orthorhombic Sr₂Cu₂O₅ in Pmmm by r2SCAN meta-GGA => net magnetic moment μ 0.00 μB per atom